* Ga5Co6V (space group Cmmm): r²SCAN bulk resistivity times mean free path along the axis where the product is largest 30.0 ×10⁻¹⁶ Ω m²